{"compound": "orthorhombic strontium lutetium oxide (SrLu2O4)", "space_group": "Cmcm", "method": "PBEsol", "average linear CTE at 300 K from full quasi-harmonic PBEsol calculations [ppm/K]": 9.8, "degree of compensation of positive thermal expansion by NTE modes at T = 300 K, calculated with PBEsol [%]": 0.0}
{"compound": "hexagonal Ge1 Pt1 Th1", "space_group": "P63mc", "method": "PBEsol", "average linear CTE at 300 K from full quasi-harmonic PBEsol calculations [ppm/K]": 9.5, "absolute ratio of negative- to positive-Grüneisen mode contributions to thermal expansion at 300 K (PBEsol) [%]": 1}